DFT results

compound; space group; case; functional; remark; result; measured
Ba2BiInS5; Cmc21; -; LDA; -; theoretical band gap 1.3 eV; band gap = 1.55 eV
Ba2PtCuAl4; Amm2, #38; -; r2SCAN; -; volume 24 Å³ per atom; -
Co2AgCu3; P4/mmm, #123; in the Pt2AgCu3 lattice; PBEsol; -; "density of states within about 0.2 eV of the Fermi level 1.086 states/eV per atom; spin polarisation near the Fermi level -71.61 %; largest spin moment on one atom 1.677 μB"; -
Ga4AlInN6; R3, #146; -; SevenNet-0 (machine-learned potential); -; volume 12 Å³ per atom; -
Pd7Au; Fm-3m, #225; -; r2SCAN; -; "density of states within about 0.2 eV of the Fermi level 1.778 states/eV per atom; shear modulus (Hill average) 36.64 GPa; Young's modulus (Hill average) 103.0 GPa; elastic constant C11 201.1 GPa; elastic constant C12 170.2 GPa; elastic constant C44 64.53 GPa"; -
PbTiAs2O8; C2/m; on the lattice of BaTiAs2O8; HSE06; -; theoretical band gap 4.3 eV; -
Ba4Ga6O12S; I-43m, #217; in the Sr4Ga6O12S lattice; PBEsol; -; median energy of the optical transitions 8.745 eV; -
IrSn; R-3m; -; r2SCAN; -; "density 14.40 g/cm³; mean distance to the nearest neighbour 2.750 Å; lattice constant a 3.179 Å; lattice constant c 12.28 Å; shortest distance from Ir to another atom 2.750 Å"; -
SnMoSSe3; Pm, #6; -; HSE06; doubtful: the average over energy may be far from the value at the Fermi level itself, and can even change the other way; density of states within about 0.2 eV of the Fermi level 0.197 states/eV per atom; -
CsK2MnS4; I-42m, #121; -; TASK; -; largest spin moment on one atom 2.405 μB; -
Sc4PTe4; I4/m; -; PET-OMat-S (machine-learned potential); without LO-TO splitting; highest zone-center phonon 322 cm⁻¹; -
LaFeSnN; P4/nmm; spins alternating (110) planes; r2SCAN; -; volume 19 Å³ per atom; -
SiSe2; P-3m1, #164; -3% uniaxial deformation along [11-20]; r2SCAN+D3(BJ); -; "energy relative to the unstrained cell 10.85 meV/atom; uniaxial stress, positive in tension -5.561 GPa"; -
spinel CdIn2O4; Fd-3m, #227; under an applied pressure of 8 GPa; mTASK; -; theoretical smallest direct gap 2.894 eV; -
Sc2NbSbO8; Cmmm, #65; -; HSE06; -; theoretical smallest direct gap 3.048 eV; -
Sc2BC2; I4/mmm; +1.5% biaxial strain in the (001) plane; r2SCAN; -; lowest optical phonon at the zone centre (negative if imaginary) 207.8 cm⁻¹; -
C12H30I4N2; C2/m, #12; under an applied pressure of 6 GPa; r2SCAN; doubtful; hole mass (harmonic mean over directions) 2.109 m_e; -
Cd2TaN3; C2/m, #12; +1.6% uniaxial deformation along [100]; r2SCAN; -; "energy relative to the unstrained cell 2.096 meV/atom; uniaxial stress, positive in tension 3.297 GPa"; -
Ni12AlP3; P4/mmm, #123; -; HSE06; -; volume 10 Å³ per atom; -
Ba2TiSnO6; Fm-3m, #225; -; r2SCAN; -; volume 13 Å³ per atom; -
LiIn5S4Se4; P-42m, #111; +2% uniaxial deformation along [110]; PBEsol; -; electron effective mass 0.14 electron masses; -
C2H6N10O2; P-1; at 3 GPa; HSE06+D3; -; longest distance from C to its first shell of neighbours 1.424 Å; -
CrZn3; I4/mmm; spins ferromagnetic; r2SCAN; doubtful; volume 14 Å³ per atom; -
FeCo2Ni; P4/mmm, #123; -; EAM (force field); -; "shear modulus (Hill average) 57.12 GPa; Young's modulus (Hill average) 153.2 GPa; elastic constant C11 191.9 GPa; elastic constant C12 144.8 GPa; elastic constant C13 146.6 GPa; elastic constant C33 190.1 GPa"; -